Within HSEsol, Ru3Zr2Hf (#123) is found to have an atomic volume of 16.7 Å3/atom.
Within r²SCAN, InPd2Ca2 (#71) is found to have an atomic volume of 23.0 Å3/atom.
CsCl-type AlIr (-0.75% [001] uniaxial strain) was studied in revTPSS, where its atomic volume equals 13.3 Å3/atom.
Within OFR2, Be5Co (F-43m) is found to have an atomic volume of 8.0 Å3/atom.